Compound  System  Theory  Remark  Result
Ta_2 adsorbed on TMS-functionalized α-cristobalite SiO₂(101) (2.4 O-TMS and 2.4 OH groups per nm²)  lowest flat-lying form  r2SCAN+rVV10  may include a change of the surface itself; an atom lies within the surface; the flat form isn't level  minimum intra-cluster Ta-Ta bond length 2.33 Å; minimum distance to surface H atoms 1.96 Å; net Bader charge of the cluster 1.13 e; sum of the Hirshfeld spin moments of the cluster atoms 0.0 Bohr magnetons; cluster adhesion energy referenced to the unrelaxed gas-phase cluster in its supported shape (positive means bound) 2.40 eV
a 4-atom Ta cluster on monolayer MoSe2  lowest heaped or upright form  r2SCAN+rVV10  -  minimum intra-cluster Ta-Ta bond length 2.63 Å; minimum distance to surface Se atoms 2.45 Å; net Bader charge of the cluster 2.26 e; sum of the Hirshfeld spin moments of the cluster atoms 0.1 Bohr magnetons; cluster adhesion energy referenced to the unrelaxed gas-phase cluster in its supported shape (positive means bound) 4.86 eV